compound, space group, case, theory, remark, result
Sn3CuNi2, R-3c, on the lattice of Sn3CuAg2, SevenNet-l3i5 (machine-learned potential), -, bulk modulus 25 GPa
Cd2HgS3, Imm2, -, evGW0@r2SCAN, -, computed band gap 1.5 eV
Rb3TcO4, I-42m, -2% uniaxial strain along [100], WC, -, mean electron effective mass 1.47 electron masses
Sc2Rh4ZnPb, R-3m, -, rev-vdW-DF2, doubtful: it includes the strain energy of another functional's geometry, formation energy -0.6 eV per atom
Hf2Ni2GaBi, P-4m2, -, r2SCAN, -, hole mass (harmonic mean over directions) 0.746 m_e; shear modulus (Hill average) 78.80 GPa; Young's modulus (Hill average) 198.0 GPa; elastic constant C11 241.6 GPa; elastic constant C12 85.83 GPa
Mn2CoIn, F-43m, -, PBEsol, doubtful, volume 13 Å³ per atom
YbRuO3, Pnma, -, PBEsol, -, largest spin moment on one atom 0.715 μB
Ti2SnS3Se3, P3m1, "-1.5% uniaxial strain along [1-100], other dimensions held", r2SCAN+rVV10, -, "density of states within about 0.2 eV of the Fermi level 0.138 states/eV per atom; energy relative to the unstrained cell 2.328 meV/atom; uniaxial stress, positive in tension -2.110 GPa"